Calculations on an ordered monolayer of the carboxylic acid C12H24O2 (R-COOH → RCOO* + ½ H2, R = undecyl) on unmodified copper (111) (grafting density 3.64 molecules/nm², 1 per simulation cell) with optB88-vdW on rev-vdW-DF2 geometries (remark: not checked against measurements; noisy by about 0.05 eV) yield a WF of the uncoated surface of 5.08 eV.